Computed values

r2SCAN run on Pb3Mn3(TeO6)(PO4)2 (P321) finished: ΔEf = -1.90 eV/atom
r2SCAN run on NH₆PO₄ (I-42d) finished: ΔEf = -1.26 eV/atom; vs lab value: formation enthalpy -346.75 kcal/mol (298 K)
r²SCAN+rVV10 run on ZrTeSe (P3m1) finished: ΔEf = -1.31 eV/atom
vdW-DF3-opt2 run on WSeS (P-3m1) finished: ΔEf = -0.72 eV/atom
r²SCAN+rVV10 run on Si₂Se (Cmcm) finished: ΔEf = -0.20 eV/atom
r²SCAN+rVV10 run on Ag2GeS3 (Cmc21) finished: ΔEf = -0.28 eV/atom; vs lab value: formation enthalpy -198 kJ/mol, or -0.342 eV/atom (298 K, EMF)
r²SCAN+rVV10 run on In₃AgAs₂Te₂ (P-4m2) finished: ΔEf = -0.33 eV/atom
r2SCAN run on PbFe₃Si₂ (P6/mmm) finished: ΔEf = 0.07 eV/atom
r²SCAN+U run on V₂CaO₅ (Pmmn) finished: ΔEf = -2.81 eV/atom
r2SCAN run on PdTi (P4/nmm), non-spin-polarized finished: ΔEf = -0.53 eV/atom
r2SCAN run on alpha-Sr2CrO4 (I4/mmm) finished: ΔEf = -2.81 eV/atom
HSE06 run on GeSi₃ (P-4m2) finished: ΔEf = 0.01 eV/atom
r2SCAN run on Sc5GeS4 (I4/m) finished: ΔEf = -1.91 eV/atom
HSE06 run on MnCa₄O₅ (C2/m) finished: ΔEf = -2.76 eV/atom
HSE06 run on Hf₂La₂O₇ pyrochlore finished: ΔEf = -3.69 eV/atom
r2SCAN run on Nb₂TaB₆ (P6/mmm) finished: ΔEf = -0.73 eV/atom